Simulation summary

Compound, Space group, Functional, Result
Ba2SrHf3O9, "P-3m1, no. 164", DFT (PBEsol), density 8.123 g/cm3; mean NN distance 2.238 angstrom; cell length a 5.857 angstrom; lattice constant c 7.168 angstrom; average Hf-site bond length (6 nearest neighbors) 2.070 angstrom
Ga3BN4, "P-43m, no. 215", DFT (r2SCAN), density 5.827 g/cm3; mean NN distance 1.752 angstrom; cell length a 4.285 angstrom; avg. distance from B to its 4 NNs 1.641 angstrom; avg. distance from Ga to its 4 NNs 1.937 angstrom